Calculated properties

[r²SCAN] Cr-Zn compound CrZn₄ (I4/m): resistivity times mean free path along worst axis = 12.8 ×10⁻¹⁶ Ω m², spin polarisation of current = -15 %
[r²SCAN] Mg3Ni2PdIn3 (P-62m): resistivity times mean free path along worst axis = 15.3 ×10⁻¹⁶ Ω m²
[r2SCAN+rVV10] ordered YSb₀.₅P₀.₅ (R3̄m): resistivity times mean free path along worst axis = 66.1 ×10⁻¹⁶ Ω m²
[r²SCAN] Y2RuB10 (Pbam): resistivity times mean free path along worst axis = 54.6 ×10⁻¹⁶ Ω m²
[r²SCAN] Y-Pt-Al compound Y₂PtAl₈ (P4/mmm): resistivity times mean free path along worst axis = 36.4 ×10⁻¹⁶ Ω m²
[r²SCAN] Cu-Ag-Au compound Cu₃Ag₂Au₂ (C2/m): resistivity times mean free path along worst axis = 10.3 ×10⁻¹⁶ Ω m²
[r²SCAN] niobium copper gallium carbide (Nb₄CuGaC₂) (P6̄m2): resistivity times mean free path along worst axis = 48.3 ×10⁻¹⁶ Ω m²
[r²SCAN] Sr-Sc-Pt compound SrSc₄Pt₅ (P4/mmm): resistivity times mean free path along worst axis = 34.0 ×10⁻¹⁶ Ω m²